When a pair made of a W-on-Hf substitution and H in an interstitial position (W_Hf–H_i) in ordered Hf0.5Zr0.5O2 in Pc (net spin moment: 1 μB for charge 0, 2 μB for charge -1, metastable defect configuration for charge -1) is calculated with DFT-r2SCAN (remark: this method missed its lab check), the transition level ε(0/-1) measured from the VBM is 3.65 eV and the transition level ε(0/-1) measured down from the CBM is 0.82 eV. We ran r2SCAN+rVV10 on a single Ga adatom on 4H-SiC(0001), with one H on each top Si atom (remark: may depend on the cell and k-mesh) and found that its shortest distance to an H atom at the most stable adsorption site is 2.31 Å, its vertical distance above the outermost atom of the clean surface, at the minimum-energy site is 1.76 Å, its net atomic charge from Bader analysis at the most stable site is 0.18 e and its absolute Hirshfeld spin moment of the adatom at its most stable site is 0.64 Bohr magnetons. When oxygen at an interstitial site near the junction of monoclinic-phase ZrO2(001) and amorphous SiO2 (3.6 Å into the monoclinic ZrO2 from interface 1, bonded to 1 O + 3 Zr at charge +2, bonded to 3 Zr at charge -2) is calculated with DFT-HSE06 (remark: one site in one model; its depth differs with its charge), the net spin moment of the cell at charge +2 is 0.00 Bohr magnetons, the nearest-neighbour distance of the O atom (O–O), q = +2 is 1.442 Å and the partial charge of the oxygen atom from intrinsic atomic orbitals, charge state +2 is -0.40 e. We ran HISS on interstitial H near the interface of amorphous HfO2 on monolayer WS2 (0.4 Å into the monolayer WS2 from interface 1, bonded to 1 O at charge +1, bonded to 1 Hf at charge -1) (remark: one site in one model; a metastable level in HSE06; its depth differs with its charge; the same calculation in HSE06 missed its lab check) and found that its (0/-1) charge transition level above the VBM of monolayer WS2 is 0.74 eV. We ran RPBE on Al3Sc in Pm-3m (L12 structure, under a constant hydrostatic pressure of 8 GPa, in tension along [100], other stresses relaxed, stress and strain counted from the hydrostatic state) and found that its Cauchy stress at 1% tensile strain is 2.04 GPa, its Cauchy stress at 2.5% tensile strain is 4.96 GPa, its Cauchy stress at 5% tensile strain is 9.31 GPa, its Cauchy stress at 7.5% tensile strain is 12.9 GPa, its Cauchy stress at 10% tensile strain is 15.6 GPa and its Cauchy stress at 12.5% tensile strain is 17.1 GPa. When a Ga atom (bonded to 5 O; to 4 O without the defect; 2.47 Å from the defect) at interstitial H (charge -1; as a hydroxyl; nearest metals Ga at 2.5 Å, Zn at 2.5 Å, Ga at 2.5 Å, Ga at 2.5 Å and Ga at 2.7 Å) in amorphous InGaZnO_x (In/Ga/Zn molar ratio 1/4/1) is calculated with DFT-r2SCAN (remark: such values missed their lab check; a learned potential made the glass; metals trap two of the electrons, and in HSE06 such forms are almost never as stable as charge +1; includes a lasting rearrangement of the glass), the ⁷¹Ga quadrupole coupling constant (C_Q) is -5.7 MHz and the quadrupolar asymmetry is 0.67. We ran DFT-PBEsol on the band of the bend of OH bonded to Si (mixed with the Si-O stretch of OH bonded to Si; 2 modes per cell) at the reacting site after the step O-H* + HfCl4 → O-HfCl3* + HCl on Si0.5Ge0.5(100) with OH at each dimer's Si site and H at its Ge site, arranged on alternate sides of the dimer row (1.2 nm² surface cell) (remark: not checked against measurements; one random arrangement of the alloy; the product may have lower forms; rough, from few k-points) and found that its integrated IR absorption intensity per cell, summed over both in-plane polarisations is 310 km/mol. We ran RPBE-D3(0) on r2SCAN+rVV10 geometries on one Br atom on free-standing monolayer 1H-WSe2 with two Se vacancies, one in each face and as close as they can be (remark: r2SCAN+rVV10 missed the one such barrier measured; bonds of the sheet break open; new bonds form within the sheet; an electronic state is unsure; the atom probably desorbs more easily than it passes; partly strain, at r2SCAN+rVV10's lattice constant) and found that its E_a for sheet penetration from the landing site is 3.31 eV. When the band of the Si-O stretch of O bonded to Hf and Si (mixed with the Hf-O stretch of O bonded to Hf and Si; one mode per cell) at the reacting site before the step O-HfBr3* + NH3 → O-HfBr2(NH2)* + HBr (earlier: HfBr4 binds at O-H and loses Br as HBr) on (101)-oriented alpha-cristobalite SiO2 with 4.9 Q3 Si-OH surface sites per nm² (1.6 nm² surface cell) is calculated with r2SCAN+rVV10, the bond length averaged over the stretching bonds is 1.621 Å, the Cartesian force constant of the bonded pair projected onto the bond axis is 22.9 eV/Å² and the weight of the assigned motion in the band is 53 %. We ran optB88-vdW//rev-vdW-DF2 on iPr-amd adsorbed on Al/Cu-terminated θ-CuAl2(101) (iPr-amd: N,N'-diisopropylacetamidinate) (remark: the same calculation in rev-vdW-DF2 missed its lab check) and found that its formation energy relative to CH4(g), NH3(g) and H2(g) is 4.89 eV. When a V_Si-2H complex near the HfO2/Si(001) interface (3.1 Å deep in Si, interface 1, top HfO2/Si(001) interface) is calculated with DFT-HSE06 (remark: one site in one model; a metastable level; the passivant doesn't stay bonded at the defect; includes a wider rearrangement of the stack; its rebonding leaves an atom further out short of a bond; its depth differs with its charge; this method missed its lab check), the ε(+4/+3) − E_VBM, Si is 0.49 eV. We ran ωB97M-V//ωB97X-D3(BJ) on the gas-phase dissociative electron attachment e⁻ + NbO(OH)(OiPr)2 → NbO(OiPr)2 + OH⁻ (remark: not checked against measurements) and found that its thermochemical threshold at 0 K is 3.38 eV. We ran DFT-r2SCAN on diffusion of the Sc self-interstitial along the coincidence interface of Al3Sc(111) with N-terminated wurtzite AlN(000-1) (coincidence-site match of 4:13 surface cells, θ = 13.9°, AlN strain 3.2%, 3.2%) (remark: this method missed its lab check; an idealized interface; the defect's lowest form includes an antisite, and might come apart; a path might leave an antisite behind; may depend on the cell's width) and found that its ΔE_m ([10-1]) is 2.74 eV, its ΔE_m ([-12-1]) is 2.74 eV, its excess migration barrier over bulk for the easiest direction is 1.94 eV and its migration barrier in the easiest direction minus the bulk's, plus the segregation energy is -2.17 eV. When the substitutional-interstitial Ti-O pair (Ti on the Co site) in cobalt metal (Co) in Fm-3m (108 atoms in the defect-free supercell) is calculated with PBEsol on rescaled r2SCAN geometries (remark: not checked against measurements), the E_bind for the most energetically favourable geometry found (positive if bound) is 0.738 eV. When N2H4* → 2 NH2* on Br-precovered Mo(321) (6.3 Br/nm²) (supercell area of 1.11 nm²) is calculated with r2SCAN+rVV10//rev-vdW-DF2 (remark: the same calculation in rev-vdW-DF2 missed its lab check on clean surfaces' barriers), the barrier height from the adsorbed reactant to the transition state is 0.59 eV, the reverse activation barrier from the separately adsorbed products is 3.55 eV and the TS energy shift, covered minus clean surface, gas-referenced is 0.75 eV. We ran HSE06 on r2SCAN+rVV10 geometries on monoclinic (P21/c) ZrO2 with Al on 6.25% of the cation sites and compensating vacancies on 1.56% of the O sites, with the dopants filling adjacent cation planes in turn, normal to the polar phase's b axis (stress-free, Zr30Al2O63 cell) (remark: not checked against measurements) and found that its calculated E_g (counting any defect levels) is 5.18 eV.